When a substrate-free Hf0.5Zr0.5O2 film with a thickness of 8 cation layers, cut parallel to the (111) plane of the polar Pca21 crystal (polar axis [001], Hf planes alternating with Zr planes, O → 2 F substitution at a coverage of 4 per 45 Å² on each surface) is calculated with r2SCAN+rVV10 (remark: not checked against measurements; the k-mesh can miss a band edge), the electron affinity (EA) based on the bulk conduction band edge, on the face with negative polarisation charge is 5.25 eV.
When a vacuum-separated ZrO2 (011) slab containing 8 cation layers and constructed from the monoclinic structure (space group P21/c) (1 × (2 N replacing 3 O) per surface in a 38 Å² cell) is calculated with r2SCAN+rVV10 (remark: not checked against measurements; the k-mesh can miss a band edge), the electron affinity E_vac − EC (bulk EC, avg. of both faces) is 1.18 eV.